First-principles data

[r2SCAN] Ru4Ir5 (I4/mmm) (remark: metallic, and in good metals electrons carry most of the heat): bulk over shear modulus = 1.49, longitudinal sound speed = 6.15 km/s, transverse sound speed = 3.66 km/s, mean sound speed = 4.05 km/s, Debye temperature = 502 K, minimum lattice thermal conductivity = 1.3 W/(m K)
[r²SCAN+rVV10] orthorhombic MgGe2Te3 (Immm, orthorhombic): bulk over shear modulus = 1.45, longitudinal sound speed = 4.22 km/s, transverse sound speed = 2.53 km/s, mean sound speed = 2.80 km/s, Debye temperature = 280 K, minimum lattice thermal conductivity = 0.58 W/(m K)
[r2SCAN] trigonal NbAl2Sr3O9 (P-3m1, trigonal) (remark: metallic, and in good metals electrons carry most of the heat): bulk over shear modulus = 1.66, longitudinal sound speed = 7.78 km/s, transverse sound speed = 4.50 km/s, mean sound speed = 4.99 km/s, Debye temperature = 657 K, minimum lattice thermal conductivity = 1.8 W/(m K)
[r2SCAN] orthorhombic Ag3P2O7 (Imma, orthorhombic): bulk over shear modulus = 3.55, longitudinal sound speed = 4.43 km/s, transverse sound speed = 2.01 km/s, mean sound speed = 2.26 km/s, Debye temperature = 278 K, minimum lattice thermal conductivity = 0.80 W/(m K)